Simulation summary

In experiments on AlSb (F-43m), the cohesive energy is 160 kcal/mol. AFQMC gives B3 aluminum antimonide an E$_{coh}$ per atom of 3.483 eV per atom.

DFT-PBEsol predicts that gallium on the indium site in rhombohedral La$_3$Ir$_8$In (R3m) (1/4 substitution) has a N(E) within ~0.4 eV of E$_F$ of 0.881 states/eV per atom.